PET-OMat-S (machine-learned potential) run on monoclinic Pt3Hg3Mg2 [Pm, #6] finished: volume = 19.4 Å³ per atom